bare Ru(0001) versus bare amorphous Al2O3, initial uptake of bis(cyclopentadienyl)ruthenium with no inhibitor, precursor at 10 Pa by transition-state theory on optB88-vdW//r2SCAN+rVV10 (no better than guessing on published processes) (remark: r2SCAN+rVV10 missed its lab check on sticking probabilities; first steps on ideal surfaces, not a film's selectivity; one patch of a glass that a learned potential made; the limits are for a further step that takes 1 s or no time; this approach missed its lab check on selectivity; uptake on Ru(0001) may be too high; uptake on bare Al2O3 may be too low) -> log10(r_Ru(0001) / r_bare Al2O3), lower limit, at 150 °C 0.0, log10(r_Ru(0001) / r_bare Al2O3), lower limit, at 250 °C 15.1, log10(r_Ru(0001) / r_bare Al2O3), lower limit, at 350 °C 13.2, upper limit of the common logarithm of the uptake rate on Ru(0001) relative to bare Al2O3 at 150 °C 20.6, upper limit of the common logarithm of the uptake rate on Ru(0001) relative to bare Al2O3 at 250 °C 19.9, upper limit of the common logarithm of the uptake rate on Ru(0001) relative to bare Al2O3 at 350 °C 19.4